DFT results

r2SCAN+SOC predicts that tetragonal PtAu (No. 129) has an E_form of 0.0 eV/atom.